DFT results

The etch step (*O)3SiF + H2O(g) → (*O)2SiF(OH) + *OH (H2O breaking the Si-O back bond) on hydroxylated (101) surface of α-cristobalite SiO2 with 4.9 single silanol groups nm⁻² (1.63 nm² slab cell) was studied in RPBE//r2SCAN+rVV10 (remark: not checked against measurements), where its reactant adsorption energy before reaction (negative means binding) equals -0.34 eV, its reaction energy with the separated reactants as the zero of energy equals 1.11 eV and its product energy relative to the isolated reactants, at the most favourable site found equals 0.29 eV.
Within rev-vdW-DF2//r2SCAN+rVV10, the etch step (*Si)GeCl3 + Cl2(g) → *SiCl + GeCl4(g) (Cl2 breaking the last Ge-Si back bond) on Si(111), with one H on each top Si atom (1.15 nm² cell) (remark: not checked against measurements) is found to have a reactant adsorption energy before reaction (negative means binding) of -0.27 eV and a ΔE (separated reactants → separated products) of -2.33 eV.